First-principles data

crystal & system & method & remark & NQCC C_Q for ²H [MHz] & electric field gradient asymmetry parameter \\
\hline
a-InGaZnO4 at a low density of 5.24 g/cm³ & H atom (neighbours Zn at 1.67 Å (which has 3 O), In at 1.89 Å (2 O); nearest O at 2.85 and 2.98 Å) at an O vacancy holding one H (charge -1; as H on metal; the missing O was bonded to 2 In and 2 Zn; nearest metals In at 1.5 Å, In at 2.1 Å, Zn at 2.5 Å, Zn at 2.6 Å and Ga at 3.9 Å) & LAK on r²SCAN geometries & such values missed their lab check, which had only other elements; a learned potential made the glass; metals trap two of the electrons, and in HSE06 such forms are almost never as stable as charge +1 & 0.078 & 0.11 \\